Computed values

[MS2] fluorite-type BaF2, initially C2/m (remark: doubtful: it includes the strain energy of another functional's geometry): E − E_fluorite = 0.03 meV per atom